Q: What does PBEsol give for InGa<sub>4</sub>P<sub>5</sub> (No. 119)?
A: The reciprocal of the direction-averaged inverse hole effective mass is 0.202 m_e, the VRH shear modulus G is 47.27 GPa, the Hill-averaged Young's modulus is 118.6 GPa, the elastic modulus C<sub>11</sub> is 152.2 GPa and the elastic modulus C<sub>12</sub> is 30.10 GPa.

Q: What does r2SCAN give for FeNi<sub>2</sub>HgN (No. 123) (remark: without LO-TO splitting)?
A: The top zone-centre optical mode is 637 cm^-1.

Q: What does MACE-MPA-0 (machine-learned potential) give for Ru<sub>2</sub>Ni<sub>2</sub>GeSi (No. 99)?
A: The VRH shear modulus G is 48.12 GPa, the Hill-averaged Young's modulus is 132.8 GPa, the elastic modulus C<sub>11</sub> is 206.9 GPa, the elastic modulus C<sub>12</sub> is 196.8 GPa, the elastic modulus C<sub>13</sub> is 132.4 GPa and the elastic modulus C<sub>33</sub> is 321.4 GPa.

Task: estimate the PBEsol result for Mg<sub>2</sub>Cd<sub>2</sub>Hg<sub>2</sub>TeS<sub>5</sub> (No. 5).
Answer: formation energy from the elements -0.7 eV/atom

Task: estimate the LDA result for Tl<sub>2</sub>HSeBr (No. 11) ((001) biaxial strain, ε = +2.4%).
Answer: theoretical band gap E<sub>g</sub> 1.4 eV

Q: What does PET-MAD-S 1.6 (machine-learned potential) give for In2Ga2NSb3 (P3m1) (+2.4% shear strain between [11-20] and [0001])?
A: The lowest ω<sub>opt</sub>(Γ) (< 0 if imaginary) is 31.74 cm^-1.

Q: What does r2SCAN give for In4SSe (C2/m) (+2% biaxial strain in the (001) plane, other dimensions held) (remark: without LO-TO splitting)?
A: The top zone-centre optical mode is 160 cm^-1.

Q: What does LDA (VWN) give for Mg<sub>3</sub>Zr (No. 65)?
A: The near-Fermi-level density of states (DOS, window half-width ≈ 0.2 eV) is 0.762 states/eV per atom and the average Fermi velocity is 3.961 10⁵ m/s.

Q: What does PBEsol give for TaNiSi (No. 216) ((001) biaxial strain, ε = +2%)?
A: The average volume per atom is 15 Å³/atom.

Task: estimate the PET-MAD-S 1.6 (machine-learned potential) result for KBrCl<sub>2</sub> (No. 166).
Answer: average volume per atom 29 Å³/atom

Q: What does r2SCAN give for SrYCd<sub>4</sub> (No. 119)?
A: The near-Fermi-level density of states (DOS, window half-width ≈ 0.2 eV) is 0.719 states/eV per atom.

Q: What does HSE06 give for Nb<sub>4</sub>Co<sub>3</sub>Ir (No. 139) (-1.5% [110] uniaxial strain) (remark: without LO-TO splitting)?
A: The top zone-centre optical mode is 276 cm^-1.

Q: What does r2SCAN give for Cr<sub>4</sub>N (No. 65) (at p = 2.5 GPa) (remark: doubtful)?
A: The lowest ω<sub>opt</sub>(Γ) (< 0 if imaginary) is -86.99 cm^-1.

Task: estimate the PET-OMat-S (machine-learned potential) result for TiNb2MoN4 (P3m1).
Answer: formation energy from the elements -1.0 eV/atom

Task: estimate the rSCAN result for HfTaNbAu (No. 216).
Answer: near-Fermi-level density of states (DOS, window half-width ≈ 0.2 eV) 0.836 states/eV per atom and average Fermi velocity 3.420 10⁵ m/s

Task: estimate the r2SCAN result for GeC (No. 187).
Answer: ρ 6.319 g/cm^3, average nearest-neighbor distance 2.237 Å, cell length a 3.056 Å, length of lattice vector c 2.750 Å and closest interatomic contact involving germanium 2.237 Å

Q: What does LDA give for FeIr<sub>2</sub>Rh (No. 119) (at p = 2 GPa)?
A: The net magnetization is 0.4 μB per atom.

Q: What does AM05 give for GaAs (P42/mnm)?
A: The lowest ω<sub>opt</sub>(Γ) (< 0 if imaginary) is 28.02 cm^-1.

Task: estimate the LAK result for YCuZn<sub>4</sub> (No. 160) (remark: doubtful: it includes the strain energy of another functional's geometry).
Answer: formation energy from the elements -0.1 eV/atom

Q: What does DD-RSH-CAM give for Lu<sub>4</sub>Te<sub>5</sub>S (No. 6)?
A: The theoretical band gap E<sub>g</sub> is 1.8 eV.

Experimentally, unstrained SnS2 (CdI2 type (C6), P-3m1) has a smallest direct gap of 2.88 eV (direct transition, optical absorption).
Task: estimate the LDA result for 2H-SnS<sub>2</sub> (under biaxial strain of -4.5% in the (0001) plane, other dimensions fixed).
Answer: theoretical E<sub>g</sub> (direct) 1.769 eV

Q: What does PBEsol give for YAu2Si2 (I4/mmm)?
A: The ρλ figure of merit for c-axis transport is 14.37 10⁻¹⁶ Ω m².

Q: What does r²SCAN+rVV10 give for β-PbO<sub>2</sub> (No. 136) (-0.75% [100] uniaxial strain) (remark: doubtful: the cells may differ in a second way, such as a distortion that only some of them made, so their differences needn't come from the stated change)?
A: The strain energy per atom is -0.384 meV atom⁻¹ and the uniaxial stress (tension positive) is -0.029 GPa.

Q: What does PBEsol give for TiAl2Si (Cmcm) (on the lattice of ZrAl2Si)?
A: The electron-phonon coupling parameter is 0.375 and the electron mean free path (EMFP) at 300 K is 5.523 nm.

Q: What does r2SCAN give for Ba2OsBiO6 (R-3) (+0.75% uniaxial strain along [1-100]) (remark: not the ground state)?
A: The largest single-site spin moment (m<sub>max</sub>) is 1.629 μB, the strain energy per atom is 0.117 meV atom⁻¹ and the uniaxial stress (tension positive) is 0.718 GPa.

Task: estimate the PBEsol result for paramontroseite VO2 (Pnma) (+2.4% biaxial strain in the (010) plane).
Answer: near-Fermi-level density of states (DOS, window half-width ≈ 0.4 eV) 0.506 states/eV per atom, spin polarization near the Fermi level 86.92 %, largest single-site spin moment (m<sub>max</sub>) 0.853 μB, strain energy per atom 7.010 meV atom⁻¹ and mean biaxial stress (tension positive) 4.513 GPa

Task: estimate the r2SCAN result for ZrPtNiCu (No. 47).
Answer: formation energy from the elements -0.5 eV/atom

Q: What does rSCAN give for CuPt-ordered InAlP<sub>2</sub> (at p = 6 GPa)?
A: The average volume per atom is 21 Å³/atom.

Q: What does PBEsol give for SrPt<sub>3</sub>O<sub>6</sub> (No. 65) (remark: without LO-TO splitting)?
A: The top zone-centre optical mode is 663 cm^-1.

Task: estimate the r²SCAN+rVV10 result for ZrNi<sub>2</sub>P<sub>2</sub> (No. 139).
Answer: near-Fermi-level density of states (DOS, window half-width ≈ 0.2 eV) 0.327 states/eV per atom

Q: What does RPA@r²SCAN give for GaScIn<sub>2</sub>N<sub>4</sub> (No. 65)?
A: The formation energy from the elements is -0.4 eV/atom.

Task: estimate the PBEsol result for KVBr<sub>5</sub>Cl (No. 44) (remark: doubtful: the cell and its end members may not have kept one structure).
Answer: enthalpy of mixing ΔH<sub>mix</sub> from the F-43m end members KVCl<sub>6</sub> and KVBr<sub>6</sub> -7.889 meV atom⁻¹